rev-vdW-DF2 predicts that MoI4 on H/Mo(110) at an H precoverage of 10.7 atoms/nm² (1.12 nm² surface supercell) (remark: it may split as it lands) has a shortest bond from adsorbate Mo to surface Mo of 2.61 Å, a shortest bond from adsorbate I to surface Mo of 2.86 Å and a longest Mo-I bond length within the adsorbate of 2.88 Å.